According to HSE06, Ti4SnO10 in P-1 has an average volume per atom of 10.7 Å3/atom.
According to r²SCAN, NbIr5 in Cmmm has an average volume per atom of 14.7 Å3/atom.